PBE0-D3(BJ) on r²SCAN+rVV10 geometries predicts that the reaction Si-CH3 + HCl → Si-Cl + CH4 of one molecule with one Si-CH3 bond in methylated silica glass (SiCOH) with three Si atoms for every two methyl groups (simulation cell Si27C18O45H54) (lowest obtained in a survey of bonds of the same type) (remark: barely checked against measurements; the glass is a bond-switching model; probably about 0.2 eV too low, to judge by coupled cluster on molecules) has an energy of the activated complex relative to the free gas and the bare glass of 1.35 eV. rev-vdW-DF2//r²SCAN+rVV10 predicts that the reaction [C5H7O2]* + RuCp2 → C5H5* + [C5H7O2]Ru(C5H5)* (RuCp2 = bis(cyclopentadienyl)ruthenium) at a full inhibitor layer of acetylacetone (enol) (bound by Hacac → C5H7O2* + ½ H2; 3.4 per nm²), less one molecule per cell, on bare TiN(100) slab (1.78 nm² periodic slab model) (remark: not checked against measurements; from a constrained structure, not a true saddle) has a transition-state energy relative to the separated reactants of 4.71 eV and an activation barrier relative to the adsorbed state of 5.18 eV. ωB97M-V//r²SCAN+rVV10 gives the reaction N-H* + Ru(EtCp)2 → N-Ru(EtCp)* + EtCpH (Ru(EtCp)2 = bis(ethylcyclopentadienyl)ruthenium) at a full inhibitor layer of benzoic acid (bound by PhCOOH + NH2* → C7H5O2* + NH3; 4.3 per nm²), less one molecule per cell, on amorphous Si3N4 with 4.3 NH2 and 4.3 NH per 100 Å² of surface (1.16 nm² periodic slab model) (remark: not checked against measurements; from a constrained structure, not a true saddle; its edge-sharing tetrahedra may be unusually reactive; one patch of a glass that a learned potential made; the slab has a lower form) a transition-state energy relative to the separated reactants of 4.72 eV, an activation barrier relative to the adsorbed state of 5.72 eV and a ΔETS = ETS(with inhibitor) − ETS(without inhibitor), best site on each surface of 2.73 eV. rev-vdW-DF2//r²SCAN+rVV10 gives the reaction HfCp(NMe2)3 → Hf(C5H5)(NMe2)2* + NMe2* (HfCp(NMe2)3 = (cyclopentadienyl)tris(dimethylamido)hafnium) at a full inhibitor layer of butyl(dimethylamino)dimethylsilane (bound by SiMe2(nBu)(NMe2) → SiC8H20N* + ½ H2; 1.3 per nm²) on pristine Cu(111) (1.48 nm² periodic slab model) (remark: not checked against measurements; the inhibitors move aside, over an unknown barrier) a transition-state energy relative to the separated reactants of 1.00 eV, an activation barrier relative to the adsorbed state of 1.79 eV, a ΔETS = ETS(with inhibitor) − ETS(without inhibitor), best site on each surface of 1.19 eV and a ΔE, separated reactants → adsorbed products of 0.85 eV. rev-vdW-DF2//r²SCAN+rVV10 gives the reaction Ru(tmm)(CO)3 → C7H5O3Ru* + H* (by C-H scission; Ru(tmm)(CO)3 = tricarbonyl(trimethylenemethane)ruthenium) at a full inhibitor layer of aniline (bound by aniline → C6H6N* + ½ H2; 2.6 per nm²) on pristine Mo(110) (1.54 nm² periodic slab model) (remark: not checked against measurements; the inhibitors move aside, over an unknown barrier) a transition-state energy relative to the separated reactants of 2.23 eV, an activation barrier relative to the adsorbed state of 2.66 eV, a ΔETS = ETS(with inhibitor) − ETS(without inhibitor), best site on each surface of 6.84 eV and a ΔE, separated reactants → adsorbed products of 1.17 eV. r²SCAN+rVV10 predicts that the reaction Mo(cht)(CO)3 → Mo(cht)(CO)2* + CO (Mo(cht)(CO)3 = tricarbonyl(cycloheptatriene)molybdenum) at a full inhibitor layer of aniline (bound by aniline + OH* → C6H6N* + H2O; 4.5 per nm²) on non-crystalline Al2O3 with 7.2 surface OH groups per square nanometer (1.11 nm² periodic slab model) (remark: not checked against measurements; a structure isn't fully relaxed; from a constrained structure, not a true saddle; one patch of a glass that a learned potential made; other bonds change too; the slab has a lower form) has a transition-state energy relative to the separated reactants of 7.84 eV, an activation barrier relative to the adsorbed state of 8.43 eV and a ΔETS = ETS(with inhibitor) − ETS(without inhibitor), best site on each surface of 7.64 eV. optB88-vdW//r²SCAN+rVV10 predicts that the reaction Ru(tmm)(CO)3 → Ru(tmm)(CO)3* (between the inhibitors; Ru(tmm)(CO)3 = tricarbonyl(trimethylenemethane)ruthenium) at a full inhibitor layer of pivalic acid (bound by tBuCOOH → C5H9O2* + ½ H2; 3.8 per nm²), less one molecule per cell, on pristine Ru(0001) (1.57 nm² periodic slab model) (remark: not checked against measurements; the inhibitors move aside, over an unknown barrier; the top may be a constrained point on the way into the layer) has a transition-state energy relative to the separated reactants of -0.03 eV and an activation barrier relative to the adsorbed state of 0.67 eV. r²SCAN on r²SCAN+rVV10 geometries gives the reaction Si-N + NH3 → Si-NH2 + H-N of one molecule with one Si-N bond in Hf2Si2O5N2 in non-crystalline form (one representative 1.7 Å bond, attacked Si coordinated by 2 O and 2 N, leaving N by 3 Si at 122° and 123° to that bond) (remark: barely checked against measurements; a learned potential made the glass; probably about 0.2 eV too low, to judge by coupled cluster on molecules; the search is unsure in glasses with a metal; the attacked bond doesn't fully break; a higher saddle may lie on the way) an energy of the activated complex relative to the free gas and the bare glass of 2.33 eV.